crystal  symmetry  theory  D_calc [g/cm3]  energy above the lowest-energy combination of other phases [meV per atom]  energy of cohesion [eV per atom]
sodium copper palladium bromide (NaCuPdBr6)  #146  r²SCAN+rVV10  4.89  52  2.70